DFT results

We ran r2SCAN on a single F-for-O substitution in a low-density model of amorphous InGaZnO4 at 5.24 g/cm³ (charge -1, as a fluoride ion, with two electrons trapped near it, with F bonded to Ga at 1.94 Å, Ga at 2.00 Å) (remark: a learned potential made the glass) and found that its highest harmonic vibrational frequency of the defect atoms (host fixed) is 380 cm^-1 and its Bader charge q_Bader of that F is -0.79 e.